r2SCAN+U run on Cr4NiZnO8 (space group #8) finished: electron DOS mass mde = 13 m₀, electron effective density of states (Nc) at 300 K = 1.1e+21 cm⁻³, spacing of the two lowest conduction bands in the spin channel of the CBM = 0.02 eV, hole eff. mass = 8.7 m₀, mdh* = 6.4 m₀, hole effective density of states (Nv) at 300 K = 4e+20 cm⁻³
r2SCAN meta-GGA run on AgLiS4O14 (space group #2) finished: average Li Bader charge = 0.93 e, average Ag Bader charge = 1.30 e, average S Bader charge = 3.97 e, average O Bader charge = -1.29 e